DFT results

When Ca1 Cu1 H4 Rb1 (P21/m) is calculated with r²SCAN shifted to the HSE06 gap, the RI (long-wavelength limit) is 1.90, the optical dielectric constant is 3.62, the n(589 nm) is 1.98, the birefringence Δn at long wavelengths is 0.052, the birefringence Δn at 589 nm is 0.066 and the Abbe coefficient is 15. We ran r²SCAN+U shifted to the HSE06 gap on Cr1 O12 Sb1 Se4 (P21/c) and found that its RI (long-wavelength limit) is 1.87, its optical dielectric constant is 3.52, its n(589 nm) is 1.91, its birefringence Δn at long wavelengths is 0.008, its birefringence Δn at 589 nm is 0.009 and its Abbe coefficient is 34.